Computed values

With RPBE//rev-vdW-DF2, we obtain for SiH2Br* → SiH2* + Br* on the Si-terminated NbSi2(10-12) surface (remark: no saddle, as the path falls straight to the products) an energy barrier of the proposed pathway from the adsorbed reactant of 0.24 eV.

With r2SCAN with half a core hole, we obtain for an O atom (neighbours Ga at 1.86 Å (which has 4 O), In at 2.20 Å (5 O), In at 2.20 Å (6 O), In at 2.25 Å (5 O)) in amorphous In-Ga oxide (In:Ga = 3:1) (defect-free, quenched sample 4, 1 eV broadening, energy scale calibrated to ZnO's measured peak) (remark: such values missed their lab check; a learned potential made the glass) a leading-edge position of the O K-edge XAS at σ_abs = 0.25 Mb of 531.98 eV, a center of gravity of the O K-edge absorption from 528 to 548 eV of 538.58 eV, a X-ray absorption peak energy E_p (O K edge, 1st of 2 peaks) of 534.8 eV and an O K-edge absorption peak energy (2nd of 2 peaks) of 538.9 eV.

With RPBE, we obtain for chlorine at the coincidence interface of iridium (111) with silicon-terminated 3C-SiC(111) (one solute per 0.77 nm² of interface, lattice-matched at 4:3 surface cells with a 30° twist, mismatch strain of 1.9% and 1.9% taken up by SiC) (remark: the same calculation in r2SCAN missed its lab check; an idealized interface, with no sites tried inside the SiC; the conductor would break within itself first) a ΔW_sep per solute atom (Rice-Wang), solute on the Ir fracture surface, negative for embrittlement of -4.10 eV.

Calculations on the gas-phase dissociative electron attachment e⁻ + SiF4(NHMe2) → SiF4⁻ + HNMe2 with r2SCAN-D4//ωB97X-D3(BJ) (remark: not checked against measurements) yield a 0 K thermochemical threshold energy of 0.78 eV.

Calculations on the loss of one hydrogen atom from CH3* to give CH2* + H* on Rh(111) precovered with CH3 at 6.0 per nm² (periodic surface cell of 1.01 square nanometres) with harmonic transition-state theory on r2SCAN+rVV10//rev-vdW-DF2 (remark: the same calculation in rev-vdW-DF2 missed its lab check on clean surfaces' barriers; the search may have missed a lower arrangement of the layer; the slab's lower magnetic state isn't used) yield a log10 k_fwd (s⁻¹) at 200 °C of 8.3, a log10 k_fwd (s⁻¹) at 300 °C of 9.1, a log10 k_fwd (s⁻¹) at 400 °C of 9.7 and a 300 °C reverse rate constant per site at unit coverages, log10(k/s⁻¹) of 7.5.

With r²SCAN, we obtain for YIrSi3 in No. 107 (crystal structure from r2SCAN) a product of bulk resistivity and electron mean free path for current along a, with constant mean free path of 21.1 ×10⁻¹⁶ Ω m², a (ρ₀λ)_c, constant mean free path of 18.3 ×10⁻¹⁶ Ω m² and a ρλ product (constant mean free path, from the direction-averaged conductivity) of 20.1 ×10⁻¹⁶ Ω m².

Calculations on a Ga atom (neighbours O at 1.84, 1.84, 1.86 and 1.89 Å; nearest metal Ga at 3.04 Å; 4.73 Å from the defect) at an O vacancy (charge +1; the missing O was bonded to 2 Ga and 1 Zn; nearest metals Ga at 1.9 Å, Ga at 1.9 Å, Ga at 3.5 Å, Ga at 3.6 Å and Zn at 3.6 Å) in amorphous Ga-Zn oxide (Ga:Zn = 1:1) with HSE06 on r2SCAN geometries (remark: a learned potential made the glass; the structure isn't a minimum in HSE06; this form is never the stable one in HSE06) yield a site-projected s spin magnetisation (PAW sphere) of 0.003 electrons, a p contribution to the atom's net spin in its projector augmented-wave (PAW) sphere of 0.004 electrons and a local d spin magnetization in the PAW sphere of 0.001 electrons.

With harmonic transition-state theory on rev-vdW-DF2, we obtain for the reaction Mo((CH3)3CNH)(NH)* + H* → Mo(NH)* + (CH3)3CNH2* on Mo/N-terminated β-Mo2N(001) (remark: this method missed its lab check on barriers; only an estimate, as no saddle converged) a log10 of the forward rate constant in s⁻¹ at 200 °C, per site at unit coverages of -11.4, a log10 of the forward rate constant in s⁻¹ at 300 °C, per site at unit coverages of -7.1 and a log10 of the forward rate constant in s⁻¹ at 400 °C, per site at unit coverages of -4.1.

With r2SCAN+rVV10, we obtain for wurtzite ZnO doped with 16.7% Mg on the cation sites ((0001) film, +1% epitaxial strain, one Zn40Mg8O48 SQS supercell) an average Born effective charge of Zn perpendicular to the c axis of 2.06 e, a mean Z*_∥(Zn), parallel to c of 2.09 e, an average Born effective charge of Mg perpendicular to the c axis of 1.90 e, a mean Z*_∥(Mg), parallel to c of 1.99 e, an average Born effective charge of O perpendicular to the c axis of -2.04 e and a mean Z*_∥(O), parallel to c of -2.08 e.

Calculations on the elementary step SiH3SiH2* + * → SiH3* + SiH2* on Ni(111) with r2SCAN+rVV10//rev-vdW-DF2 (remark: the same calculation in rev-vdW-DF2 missed its lab check; the path may rise further; a lower path, on which other bonds change too, may exist; only an estimate, as no saddle converged; further bonds break past the saddle) yield a forward barrier E_a,fwd, referenced to the adsorbed reactant of 0.53 eV.

With B2GP-PLYP-D3(BJ)//ωB97X-D3(BJ), we obtain for the gas-phase dissociation AsH2(iPr) → AsH(iPr) + H (remark: not checked against measurements) a bond dissociation energy at 0 K of 3.00 eV.

With r2SCAN+rVV10, we obtain for OH/Si(110):H, with each top-layer Si bonded to a single H (molecular adsorption, coverage 0.80 nm⁻²) (remark: a bond of the surface opens) a sum of the net atomic Bader charges over the adsorbate of -0.85 e, an adsorbate-induced shift of the vacuum level of -0.03 eV and a magnitude of the net Hirshfeld spin moment on the adsorbate of 0.04 Bohr magnetons.